Computed values

Formula  Symmetry  System  Functional  Remark  Result
Al4 As4 Ga1 P1  #8  (010) face, 6.0 Å slab  HSE06 hybrid DFT  -  surface energy 0.88 J/m2
La2 Mg3 Pd2  #12  (100) face, 14.4 Å slab  rev-vdW-DF2  -  density of states within about 0.2 eV of the Fermi level 0.690 states/eV per atom
half-Heusler TiNiGe  #216  (110) face, 9.9 Å slab  r2SCAN+rVV10  -  electron affinity 4.23 eV
ordered Mg0.25Zn0.75S  #121  Be_Mg, 1 out of 4  r2SCAN meta-GGA  -  lattice constant a 5.406 Å; lattice constant c 10.80 Å; mean distance from the doped site to its 4 nearest neighbours 2.173 Å; change in volume per atom -2.667 %
Ge3Si  Cmcm  neutral Si-on-Ge antisite (next to 4 Ge), 32-atom cell, Ge-rich  HSE06 hybrid DFT  doubtful: it includes the strain energy of another functional's geometry  defect formation energy -0.05 eV
Ge2AlTaO6  R3  sheet, 1 layer  rev-vdW-DF2  -  cleavage energy 0.19 J/m2
Mg13Mn  C2/m  (010) surface, 8.7 Å film  r2SCAN meta-GGA  not the ground state  density of states within about 0.2 eV of the Fermi level 0.454 states/eV per atom; largest spin moment on one atom 4.032 μB
WTe2  -  sheet  TPSS  -  electron affinity 3.65 eV
Sr6RhGa2  P31m  -  AM05  -  density of states within about 0.4 eV of the Fermi level 0.780 states/eV per atom
Pb3O4  Pbam  Pd substituting for Pb (site 1 of 2), 1 in 12  DFT-LDA  doubtful: it includes the strain energy of another functional's geometry  substitution energy 1.47 eV
Cs2ZnSnTe4  I-42m  Ge substituting for Sn, 1 in 4  r2SCAN+SOC  doubtful: it includes the strain energy of another functional's geometry  substitution energy 0.52 eV
Mo2CrPtN  P4/mmm  neutral Pt vacancy, 30-atom cell  r2SCAN meta-GGA  doubtful  mean outward shift of the defect site's first shell of neighbours -0.141 Å; largest shift of a host atom 0.825 Å